{"formula": "Ga dangling bond (backed by two As and one O) with added O near the interface of Al2O3 on cation-terminated In0.5Ga0.5As(001)", "case": "depth 0.4 Å in In0.5Ga0.5As from interface 1, upper cation-terminated In0.5Ga0.5As(001)/Al2O3 interface", "xc": "r²SCAN", "remark": "one site in one model; shallow levels aren't counted; a lower structure may be missing; the passivant also bonds to other atoms; includes a wider rearrangement of the stack", "energetically favoured charge state with EF at the top of the In0.5Ga0.5As valence band [e]": 1, "favored charge state under n-type-limit conditions, EF = EC of In0.5Ga0.5As [e]": -1}